{"formula": "Au-Cu-Sn compound Au2CuSn4", "sg": "C2/m, no. 12", "case": "at 0.5 GPa", "xc": "GGA-PBEsol", "volume [Å³ per atom]": 21.9}
{"formula": "silver copper aluminum telluride (AgCu2AlTe4)", "sg": "I-42m, no. 121", "xc": "DFT-LDA", "volume [Å³ per atom]": 26.7}